Formula & Space group & Case & Functional & Remark & Result \\
\hline
OH/NH-covered β-Si$_3$N$_4$(0001), with 6.0 OH nm⁻² and 6.0 NH nm⁻² & - & reaction N-H* + Ru(dmpd)2 → N-Ru(dmpd)* + Hdmpd (Ru(dmpd)2 = bis(2,4-dimethylpentadienyl)ruthenium), 1.50 nm² cell & optB88-vdW//r2SCAN+rVV10 & not checked against measurements; the slab has a lower form & adsorbed-product state energy with respect to the isolated reactants 0.02 eV; reaction energy to the fully separated products, referenced to the separated reactants 0.81 eV; ΔE$_{des}$ (gaseous product) 0.79 eV \\
polar orthorhombic (Pca21) HfO$_2$ with Sr on 3.12% of the cation sites and compensating vacancies on 1.56% of the O sites & - & (001) film at 0% biaxial strain, one quasi-random Hf31SrO63 cell, uniform polarization reversal with the polar and spacer layers swapping roles & r2SCAN+rVV10 & the band's highest image may be no saddle & V‡ per cation site 33.40 Å3; calculated energy band gap (at the transition state) 4.47 eV \\
L12 ZrRh$_3$ & Pm$\bar{3}$m, No. 221 & averaged over orientations, single crystal with fully diffuse surfaces & r2SCAN+SOC + a Boltzmann size-effect model & not checked against measurements; its bulk resistivity comes from a calculation that missed its lab check & 295 K resistivity of a square nanowire, 5 nm × 5 nm cross-section 27.5 μΩ cm; 295 K resistivity of a square nanowire, 10 nm × 10 nm cross-section 19.6 μΩ cm; 295 K resistivity of a square nanowire, 20 nm × 20 nm cross-section 15.7 μΩ cm; 295 K resistivity of a square nanowire, 50 nm × 50 nm cross-section 13.4 μΩ cm \\
AlBr$_2$ adsorbed on the Al/Sc-terminated Al$_3$Sc(111) surface & - & - & rev-vdW-DF2 & - & d$_{min}$(Al_ads-Al_surf) 2.65 angstrom; nearest surface Sc distance from adsorbate Al 2.96 angstrom; nearest surface Sc distance from adsorbate Br 2.80 angstrom; longest aluminum-bromine bond length in the adsorbate 2.42 angstrom \\
Co substituting for Si at the Σ11 (113)[1-10] symmetric tilt grain boundary in fluorite CoSi2 & - & one antisite atom per 0.94 nm² & RPBE & not checked against measurements; the fracture surfaces are metastable & Rice-Wang change in work of separation per antisite atom, with the antisite atom at its most stable site on either fracture surface (negative = embrittling) -0.43 eV \\
N dangling bond (backed by three Al) with O in place of the N near the interface of Al2O3 on Al0.25Ga0.75N(0001) & - & 1.3 Å into the Al0.25Ga0.75N from interface 2, the N face, (000-1), of Al0.25Ga0.75N against Al2O3 & hybrid DFT (HSE06) & one site in one model; not checked against measurements & passivation reaction energy (negative if exothermic) exchanging atoms with O2 molecules and N2 molecules (Fermi level at mid-gap of Al0.25Ga0.75N) -4.55 eV \\
a free-standing (011) film of 8 cation layers cut from polar orthorhombic (Pca21) Hf0.5Zr0.5O2 & - & polar axis c, Hf and Zr in alternate planes, with 1 × (O replaced by N on the positive face and O replaced by F on the negative face) per 37 Å² cell & r2SCAN+rVV10 & the same calculation in HSE06 missed its lab check; the k-mesh can miss a band edge & ionisation potential from the bulk valence band maximum at the positively polarised face 6.38 eV; bulk-based ionization potential (IP) of the negative polar face 6.55 eV \\
Rh & Fm-3m & O migration by the interstitial mechanism, path: the lowest for long-range travel & RPBE & the same calculation in PBEsol missed its lab check & lowest principal component of the activation elastic dipole tensor, transition state minus the orientation average of the ground state (positive if the crystal expands) -5.0 eV; intermediate principal value of the saddle-point elastic dipole tensor relative to the orientation-averaged ground state (positive = expansive) 4.6 eV; largest eigenvalue of ΔP$_{ij}$ = P$_{ij}$(saddle) − ⟨P$_{ij}$(ground state)⟩ averaged over orientations (positive for lattice expansion) 4.6 eV \\
amorphous gallium zinc oxide with an atomic Ga:Zn ratio of 5:1 & - & O atom (bonded to 3 Ga; 2.80 Å from the defect) at an O vacancy (charge 0; the missing O was bonded to 2 Ga and 2 Zn; nearest metals Zn at 1.6 Å, Ga at 1.6 Å, Zn at 2.2 Å, Ga at 2.3 Å and Ga at 3.2 Å) & LAK on r2SCAN geometries & such values missed their lab check; a learned potential made the glass & ¹⁷O quadrupolar coupling constant C_Q 5.78 MHz \\
anatase TiO$_2$ supercell of 16 formula units with 1 Ti replaced by Ba and 1 O vacancy & - & lowest arrangement found, stress-free, space group P1, the ideal anatase cell's axes a ≤ b & DFT (PBEsol) & the same calculation in r2SCAN+rVV10 missed its lab check; the anatase cell is partly reconstructed; functionals disagree on whether it's polar; the cell is polar, so this may be a frozen ferroelectric's response & ω$_{soft}$ (E ∥ a) 46 cm-1; frequency of the soft mode polarized along b 142 cm-1; c-axis soft-mode frequency 350 cm-1; soft-mode fraction of the ionic dielectric constant along a 0.10; fraction of the b-axis ionic permittivity due to the soft mode 0.12; c-axis soft-mode contribution normalized to the c-axis ionic dielectric constant 0.09 \\
Si(100)-2×1:H, with a single H on every dimer atom & - & (cyclopentadienyl)tris(dimethylamido)hafnium adsorbed, 1.18 nm² cell & HSE06-D3(BJ)//r2SCAN+rVV10 & not checked against measurements & E$_{ads}$ of the molecule (negative = bound) -0.81 eV \\
interstitial C at the Σ7 (321)[-111] symmetric tilt grain boundary in CsCl-type RuAl & - & 1.0 solute atoms per nm² & DFT (r2SCAN) & - & minimum C–Ru separation 1.97 angstrom; minimum C–Al separation 2.06 angstrom; Bader charge on the carbon solute -1.44 e; extra boundary-normal displacement of the grains compared with the clean boundary (positive = expansion) 0.06 angstrom \\
bare TiN(100) vs. amorphous SiO$_2$ (4.1 OH nm⁻²) & - & initial uptake of bis(tert-butylimido)bis(dimethylamido)molybdenum after the inhibitor (dimethylamino)trimethylsilane (100 Pa; a layer with a one-molecule gap in each cell wherever it stays), precursor at 10 Pa & transition-state theory on rev-vdW-DF2//r2SCAN+rVV10 (no better than guessing on published processes) & this method missed its lab check on sticking probabilities; first steps on ideal surfaces, not a film's selectivity; one patch of a glass that a learned potential made; the slab has a lower form; this approach missed its lab check on selectivity; uptake on SiO2 is rough; uptake on TiN(100) may be too high & decimal log of the ratio of uptake rates on TiN(100) and on SiO$_2$ at 150 °C 4.9; decimal log of the ratio of uptake rates on TiN(100) and on SiO$_2$ at 250 °C 5.6 \\
NiSi & Pnma & Ru on Ni's site & PBEsol + defect scattering theory & not checked against measurements & orientationally averaged specific residual resistivity (dilute limit) 9.51 μΩ cm per at.% \\
(2×2)-O/Ru(0001) (0.25 ML, hcp hollow) & - & surface O atom (bonded to Ru, and to Ti of the adsorbate; 0.9 Å above the adsorbate-free surface's top heavy atom) beside reacted TiI4 (split into ITi (on O and Ru) and 3 × I (on Ru)), coverage 0.99 per nm² & r2SCAN+rVV10 & other products may be lower & bond length d(O-Ru) 2.05 angstrom; interatomic distance of the O-Ti bond (substrate to adsorbate) 1.72 angstrom \\
gas-phase dissociation GaMe2(CH2Ph)⁺ → GaMe2⁺ + CH2Ph & - & - & ωB97M-V//ωB97X-D3(BJ) & not checked against measurements & E$_{diss}$ at 0 K 1.22 eV \\
amorphous Al$_2$O$_3$ with 7.2 OH groups/nm² & - & C atom (in a molecule with no bond to the surface; bonded to 2 C and S) of intact adsorbed PhSH, coverage 0.90 per nm² & r2SCAN ΔSCF on r2SCAN+rVV10 geometries & its lab check passed, but had no case like this; one small patch, and a learned potential made the glass; the surface is metastable, as it has a lower form & C 1s core-level binding energy (CLBE, from the surface's pre-adsorption vacuum level, aligned to one measured peak) 291.01 eV \\
amorphous SiO$_2$ with 4.1 OH/nm² & - & reaction [C2H2N3]* + Mo(CO)6 → [C2H2N3]Mo(CO)5* + CO at a full inhibitor layer of 1,2,4-triazole (bound by triazole + OH* → C2H2N3* + H2O; 3.4 per nm²), 1.45 nm² cell & HSE06-D3(BJ)//r2SCAN+rVV10 & not checked against measurements; an unconfirmed saddle; one patch of a glass that a learned potential made; the slab has a lower form & transition-state energy referenced to the reactants at infinite separation 0.84 eV; E$_a$ from the adsorbed state 1.47 eV \\
clean copper (111) surface & - & ordered monolayer of the carboxylic acid C9H18O2 (R-COOH → RCOO* + ½ H2, R = octyl) & optB88-vdW on rev-vdW-DF2 geometries & not checked against measurements; a small difference, which magnifies errors & ΔE per added molecule (3.64 → 4.55 molecules/nm², ΔE < 0 favorable) -1.8 eV; ΔE per added molecule (4.55 → 5.21 molecules/nm², ΔE < 0 favorable) -1.4 eV \\
the gas-phase dissociative ionization e⁻ + GeH2(OH) → GeH2⁺ (as loosely held pieces) + OH + 2 e⁻ & - & - & CCSD(T)//ωB97X-D3(BJ) & not checked against measurements & thermochemical onset at 0 K 12.04 eV \\
clean (100)-oriented TiN surface & - & C atom (bonded to 2 H, C and S) of intact adsorbed BuSH, coverage 0.86 per nm² & r2SCAN on r2SCAN+rVV10 geometries & the hole is probably overscreened in this small cell & Bader atomic charge q(C) in the core-hole final state, hole charge counted -1.08 e; screening electrons gained by the adsorbate with the core hole (Bader count, which overstates charge transfer) 0.79 \\
gas-phase dissociation GaMe2(nBu) → GaMe2 + nBu & - & - & PBE0-D3(BJ)//ωB97X-D3(BJ) & not checked against measurements & BDE(0 K) 2.94 eV \\
dissociative attachment process e + ClO$_3$F → F + ClO$_3$⁻ in the gas phase & - & - & r2SCAN-D4//ωB97X-D3(BJ) & not checked against measurements & thermochemical onset at 0 K -1.05 eV \\
In-Ga-Zn oxide (amorphous, 4:1:1 metal atomic ratio) & - & O atom (bonded to 4 In; 3.34 Å from the defect) at interstitial H (charge -1; as H on metal; nearest metals In at 1.7 Å, In at 2.1 Å, In at 3.1 Å, Ga at 3.2 Å and Ga at 3.4 Å) & LAK on r2SCAN geometries & such values missed their lab check; a learned potential made the glass; usually not the lowest form at this charge & ¹⁷O quadrupolar coupling constant C_Q 1.43 MHz \\